DFT results

scalar-relativistic MP2 predicts that an isolated pair of neutral Nb and Ta atoms (lowest electronic state found, relative to the separate atoms) (remark: not checked against measurements; lacks spin-orbit coupling, which matters here; far from CCSD(T), as second order isn't enough) has an interatomic potential energy U(r) at r = 1.4 Å of 20.76 eV, an interatomic potential energy U(r) at r = 1.5 Å of 8.474 eV, an interatomic potential energy U(r) at r = 1.6 Å of 0.985 eV and an interatomic potential energy U(r) at r = 1.8 Å of -5.867 eV.
scalar-relativistic ωB97M-V predicts that an isolated neutral Ar–Pb atom pair (lowest state found, referenced to the free atoms) (remark: not checked against measurements) has an interatomic potential energy U(r) at r = 0.7 Å of 713.1 eV, an interatomic potential energy U(r) at r = 0.8 Å of 435.7 eV and an interatomic potential energy U(r) at r = 0.9 Å of 277.1 eV.